1. intermetallic Sc₂CoRu₂Ir [C2/m]: revTPSS near-Fermi-level density of states (DOS, window half-width ≈ 0.4 eV) 0.933 states/eV per atom, spin polarisation near the Fermi level -13.78 %, highest spin moment of any atom 0.971 μB
2. Sn₃Si₄C₃ [Cm]: MACE-MPA-0 (machine-learned potential) G_Hill 38.83 GPa, Hill-averaged Young's modulus 102.5 GPa, ν_VRH 0.319, polycrystalline P-wave velocity 5.415 km/s, polycrystalline transverse sound velocity 2.790 km/s, θ_D from the mean sound velocity 363.2 K